Calculated properties

crystal  space group  system  theory  density of states within about 0.4 eV of the Fermi level [states/eV per atom]
tetragonal copper monosulfide (CuS)  P42/mmc, #131  lithium dopant on a copper site, 1/16 substitution  r2SCAN+rVV10  0.358
FeNiB2  Pmc21  -  r²SCAN  0.359
trigonal NbSiC2  P3m1, #156  zirconium dopant on a niobium site (site 1 of 2), 1/8 substitution  GGA-PBEsol  0.347
trigonal palladium(II) selenide (PdSe)  P-3m1, #164  -  GGA-PBE  0.560
rhombohedral InGaNAs  R3m, #160  mercury dopant on an indium site, 1/7 substitution  GGA-PBEsol  0.132
orthorhombic SrCu2O3  Pmmn, #59  lutetium dopant on a strontium site, 1/8 substitution  WC  0.323
MnP-type palladium monogermanide  -  -  GGA-PBEsol  0.282
WTi3Si2Ge2  Pm  As substituting for Si (next to 6 Si, 5 Ti and 1 W), 1 in 8  r²SCAN  0.548